Calculated properties

At the PET-OMAD-S+D3(BJ) (machine-learned potential) level, Mo3WO8 (space group P-6m2) (remark: doubtful: the cell and its end members may not have kept one structure) shows an enthalpy of mixing ΔH_mix from the P63/mmc end members WO2 and MoO2 of 0.199 meV atom⁻¹.